DFT results

Task: estimate the BLYP result for a neutral Ca vacancy in CaGeO3 (R-3) (40-atom cell, from the pure elements) (remark: doubtful: it includes the strain energy of another functional's geometry).
Answer: formation enthalpy 8.4 eV

Q: What does MACE-MPA-0 (machine-learned potential) give for neutral antisite Sb on the As sublattice (site 2 of 3) in rhombohedral Al<sub>7</sub>As<sub>3</sub>Sb<sub>4</sub> (#160) (42-atom cell, from the pure elements)?
A: The formation enthalpy is 0.5 eV.

Q: What does r2SCAN+D3(BJ)-ATM give for a neutral Hf vacancy (site 2 of 4) in Hf4ZrSe8Te2 (P3m1) (45-atom cell, from the pure elements)?
A: The formation enthalpy is 5.2 eV.

Task: estimate the r2SCAN+D3(BJ) result for a neutral missing O atom (site 1 of 5) in trigonal zirconium oxide (Zr<sub>2</sub>O) (#149) (36-atom cell, Zr-rich).
Answer: formation enthalpy -0.3 eV

Q: What does DFT-HSE06 give for the neutral Mn self-interstitial in hexagonal Mg-Mn-Bi compound Mg<sub>14</sub>MnBi (#187) (32-atom cell, from the pure elements) (remark: doubtful: it includes the strain energy of another functional's geometry)?
A: The formation enthalpy is 2.7 eV.

Task: estimate the PBEsol+D3(BJ) result for a neutral missing Al atom (next to 1 As and 3 Sb) in monoclinic Al<sub>3</sub>As<sub>2</sub>In<sub>3</sub>Sb<sub>4</sub> (#8) (36-atom cell, from the pure elements) (remark: doubtful: it includes the strain energy of another functional's geometry).
Answer: formation enthalpy 1.6 eV

Q: What does DFT-HSE06 give for neutral C in an interstitial position in tetragonal Ta-Mo compound Ta<sub>5</sub>Mo (#123) (24-atom cell, Mo-rich) (remark: doubtful: it includes the strain energy of another functional's geometry)?
A: The formation enthalpy is -1.4 eV.

Task: estimate the DFT-r2SCAN result for neutral antisite Cu on the As sublattice in tetragonal calcium copper arsenide (CaCuAs) (#109) (30-atom cell, from the pure elements).
Answer: formation enthalpy 2.9 eV